Computed values

| compound | space group | method | result |
|---|---|---|---|
| KCaInCl6 | P-31c | r2SCAN+rVV10 | energy offset between the first and second valence bands 0.00 eV |
| La2Ru2Al2C | C2/m | r²SCAN | stiffness coefficient c46 -4.7 GPa |
| RbNaIn2I6 | R3 | r2SCAN+rVV10 | mean Rb Bader volume 30.8 Å³; mean Na Bader volume 11.4 Å³; mean In Bader volume 23.6 Å³; mean I Bader volume 53.6 Å³ |
| K2TlVCl6 | P-1 | r2SCAN+U+rVV10 | hull distance 43 meV/atom; mass per unit volume 3.18 g/cm³; ΔE_f with SOC -1.707 eV atom⁻¹ |
| Gd2Co2I | P-6m2 | r²SCAN | cell volume per atom 23.9 Å3/atom |
| Y5BiTe5 | C2/m | r2SCAN+rVV10 | stiffness coefficient c11 102 GPa; stiffness coefficient c12 13.4 GPa; stiffness coefficient c13 33.4 GPa; stiffness coefficient c22 145 GPa; stiffness coefficient c23 14.2 GPa; stiffness coefficient c33 105 GPa |
| YNi4Pd8 | I4/mmm | r²SCAN | 4d-projected electron count per Y site in the occupied bands 1.8; occupied Y 4d band center relative to the Fermi level -2.89 eV; 3d-projected electron count per Ni site in the occupied bands 8.7; occupied Ni 3d band center relative to the Fermi level -2.13 eV; 4d-projected electron count per Pd site in the occupied bands 9.3; occupied Pd 4d band center relative to the Fermi level -2.86 eV |
| RbBa2ReN4 | Pmn21 | r2SCAN + spin-orbit coupling | valence-band spin splitting 12 meV; conduction-band spin splitting Δ_c 8 meV; linear spin-splitting coefficient of the conduction band 0.05 eV Å |